First-principles data

Experimentally, As2Se3 (phase not stated) has a formation enthalpy of -24.5 kcal/mol, or -0.212 eV/atom (298 K). DFT (r2SCAN) predicts that arsenic selenide [Pnma, no. 62] has a ΔH_f of -0.10 eV atom⁻¹.

BEEF-vdW predicts that Ti₄Mn₂FePd [I4̄m2, no. 119] (remark: doubtful: it includes the strain energy of another functional's geometry) has a mixing enthalpy with respect to P4/mmm Ti₄Mn₃Pd and P4/mmm Ti₄Fe₃Pd of -21.96 meV atom⁻¹.

SG4 gives a neutral Cu vacancy (site 4 of 4) in Cu8In3Sn [Cm] (36-atom cell, from the pure elements) (remark: doubtful: it includes the strain energy of another functional's geometry) a defect formation energy of 0.99 eV.

DFT (PBEsol) gives a neutral Rb-on-K antisite in Rb2KAg3Sb2 [R-3m] (32-atom cell, from the pure elements) a defect formation energy of -0.10 eV.

DFT (PBEsol) predicts that Ca₃Pd₂Ga₃Ge [P6̄2m, no. 189] (remark: doubtful) has an electronic density of states near the Fermi level (within about 0.2 eV) of 0.384 states/eV per atom.

rMS-RPBEl gives a slab cut parallel to the (001) plane of Pt₆Ni₂Al (about 8 Å thick (on the ordered crystal's own axes)) a total magnetic moment per atom of 0.25 Bohr magnetons per atom.

hybrid DFT (HSE06) gives SnPo(110) [F4̄3m, no. 216] (10.2 Å film) a calculated energy gap of 0.98 eV.

DFT (PBEsol) predicts that a neutral vacancy (V_Mg) in hcp magnesium [P6₃/mmc, no. 194] (36-atom cell) has an electronic density of states near the Fermi level (within about 0.4 eV) of 0.409 states/eV per atom.

vdW-DF2 gives a neutral iron vacancy (V_Fe) (site 4 of 5) in Fe₇Co [Pmmm, no. 47] (32-atom cell) an electronic density of states near the Fermi level (within about 0.4 eV) of 1.008 states/eV per atom, a spin polarization near the Fermi level of 7.25 %, a cell spin magnetic moment of 68.81 Bohr magnetons and a largest atomic spin magnetic moment of 2.502 Bohr magnetons.

DFT (PBEsol) predicts that NbCoSi(001) [P4/nmm, no. 129] (12.3 Å film) has an electronic density of states near the Fermi level (within about 0.2 eV) of 0.534 states/eV per atom.

DFT (r2SCAN) gives Fe₆AlGe [P6̄m2, no. 187] an electronic density of states near the Fermi level (within about 0.4 eV) of 0.577 states/eV per atom, a spin polarization near the Fermi level of -37.18 % and a largest atomic spin magnetic moment of 2.661 Bohr magnetons.

DFT (r2SCAN) predicts that PdAuSn(110) [I4mm, no. 107] (12.5 Å film) has a surface energy per unit area of 0.53 J/m^2.

DFT (PBEsol) predicts that MoFe₃Ir₁₂ [P4/mmm, no. 123] (remark: not the ground state) has an electronic density of states near the Fermi level (within about 0.4 eV) of 1.076 states/eV per atom, a spin polarization near the Fermi level of 11.65 %, a G_Hill of 196.2 GPa, a VRH Young's modulus of 473.5 GPa, an elastic stiffness coefficient c11 of 471.6 GPa and an elastic stiffness coefficient c12 of 168.6 GPa.

PET-OMat-S (machine-learned potential) gives the (100) surface of MnNbO4 [I-4m2] (5.8 Å film) a surface energy per unit area of 0.51 J/m^2.

DFT (r2SCAN) predicts that a slab cut parallel to the (110) plane of Au₂AgZn (about 10 Å thick, with In for the outermost Ag) (remark: doubtful) has an electronic density of states near the Fermi level (within about 0.2 eV) of 0.297 states/eV per atom.

PET-OMAD-S (machine-learned potential) predicts that chalcopyrite MgSiAs2 [I-42d] has an elastic stiffness coefficient c44 of 37.77 GPa, a VRH Poisson's ratio of 0.327, a polycrystalline longitudinal elastic wave velocity v_l of 5.034 km/s, a transverse sound velocity v_t of the polycrystalline aggregate of 2.554 km/s and a Debye temperature from elastic constants of 298.0 K.